(101)-oriented α-cristobalite SiO₂ with 4.9 single surface silanol groups per square nanometer, etch step (*O)3SiBr + HF(g) → (*O)2SiBrF + *OH (HF breaking the Si-O back bond), cell area 1.63 nm² / r2SCAN+rVV10 / E_HOMO − E_vac of the slab before reaction -7.97 eV / LUMO level of the slab before the etch step (E_vac = 0) -1.59 eV / change in surface-normal dipole per cell with products adsorbed vs. the pre-reaction surface (outward positive) 0.14 e Å
the gas-phase oxidative addition CuI + HCl → CuHClI / ωB97X-D3(BJ) (remark: a species has a lower, rearranged form; the path may end in a higher isomer of the product; a species is a high-lying triplet, not what would really form) / d(Cl–H) of the broken bond in the product 3.71 Å / Cl–H Mayer bond order in the product (broken bond) 0.03 / product Cu-Cl bond length (bond formed by the reaction) 2.22 Å / Mayer bond index for the Cu-Cl bond formed in the product 0.66 / product Cu-H bond length (bond formed by the reaction) 1.49 Å / Mayer bond index for the Cu-H bond formed in the product 0.87
baddeleyite-type HfO₂, vacancy-Zr pair (V(O)–Zr(Hf)), O sublattice position coordinated by 4 Hf atoms, mean separation 2.20 Å, total spin magnetization 1 μB (charge state -1), 0 μB (charge state -2) / r²SCAN (remark: the spin is unsure; one charge would lose its carrier to a band; such values missed their lab check) / E_rel (q = -1, from the q = -2 geometry) 0.57 eV / dimensionless Huang–Rhys coupling constant S for the defect relaxing in charge state -1 from its charge -2 geometry 13 / effective harmonic phonon energy of the q = -1 potential energy curve in the -1/-2 configuration coordinate diagram 29 meV / E_rel (q = -2, from the q = -1 geometry) 0.45 eV / dimensionless Huang–Rhys coupling constant S for the defect relaxing in charge state -2 from its charge -1 geometry 10 / effective harmonic phonon energy of the q = -2 potential energy curve in the -1/-2 configuration coordinate diagram 26 meV
the gas-phase reaction CdF2 → CdF + F / a collision-limit estimate on ωB97M-V//PBE0-D3(BJ) (remark: not checked against measurements) / log10 of an upper bound on the high-pressure rate constant in s⁻¹ at 200 °C -30.9 / log10 of an upper bound on the high-pressure rate constant in s⁻¹ at 300 °C -22.5 / log10 of an upper bound on the high-pressure rate constant in s⁻¹ at 400 °C -16.7